DFT results

gaseous CF3OO, name: trifluoromethylperoxyl radical
functional: B2GP-PLYP-D3(BJ)//ωB97X-D3(BJ)
AEA: 2.44 eV

Si0.5Ge0.5(100)-(2×1), with one H on each dimer atom, after adsorbing 3.3 HF per nm², cell area 1.23 nm²
functional: r2SCAN+rVV10
remark: a rebuilt layer, which a real surface needn't reach; from a provisional projection; one random arrangement of the alloy
mean ICOHP of the intact back bonds to Ge, Si before the modification (surface Ge bonded to 1 H of the added atoms): -5.30 eV
mean ICOHP of the intact back bonds to Ge, Si after the modification (surface Ge bonded to 1 H of the added atoms): -5.44 eV